Simulation summary

compound; space group; functional; electron effective mass m* [mₑ]
Al4GeO8; #12; vdW-DF-cx; 0.41